Calculated properties

| Compound | Symmetry | System | Functional | ¹¹⁵In nuclear quadrupole coupling constant [MHz] | Voronoi spin population of the atom [electrons] |
|---|---|---|---|---|---|
| bixbyite In2O3 | Ia-3 | Mo on In's site, charge +2, spin 1/2, on the In site with 6 O at a mean 2.19 Å, about C2 symmetry, nucleus: In with 6 O at 2.14 to 2.42 Å, 3.43 Å from the atom with the most spin, mean of 2 alike | PBEsol on HSE06 geometries | 208 | 0.004 |
| monoclinic InGaZnO4 (indium gallium zinc oxide) | #10 | tungsten-for-gallium substitution, Ga and Zn ordered in rows, charge +1, spin 1, about Cs symmetry, nucleus: In with 6 O at 2.15 to 2.26 Å, 3.7 Å from the atom with the most spin | DD-PBE0 on HSE06 geometries | 203 | 0.003 |
| monoclinic hafnium dioxide | #14 | defect pair of an indium-for-hafnium substitution and a niobium-for-hafnium substitution, charge +1, spin 1/2, about C1 symmetry, nucleus: In with 7 O at 2.09 to 2.34 Å, part of the defect, 2.21 Å from the atom with the most spin | r2SCAN on HSE06 geometries | 101 | -0.004 |